Calculated properties

- Pd$_3$Zr (Pm$\bar{3}$m): r²SCAN Fermi-level DOS projected onto Zr 4d orbitals (per eV per Zr atom) 0.63, Fermi-level DOS projected onto Pd 4d orbitals (per eV per Pd atom) 0.050
- NbZnF$_6$ (P312): r²SCAN shifted to the HSE06 gap refractive index in the long-wavelength limit 1.57, optical dielectric constant 2.48, n(589 nm) 1.60, birefringence in the long-wavelength limit 0.022, birefringence Δn at 589 nm 0.018, photon energy hν at the 1 per micron onset of direct absorption 2.40 eV